| Compound | Space group | System | Theory | V/N [Å³/atom] |
|---|---|---|---|---|
| CuVF6 | No. 148 | - | GGA-PBEsol | 12.1 |
| Ag2HgSnS2Se2 | C2 | - | GGA-PBEsol | 25.6 |
| InSnCu2 | P-3m1 | P-3m1 order with 50% unlike pairs | DFT-LDA | 17.5 |
| BaHSeI | No. 186 | - | r²SCAN | 35.9 |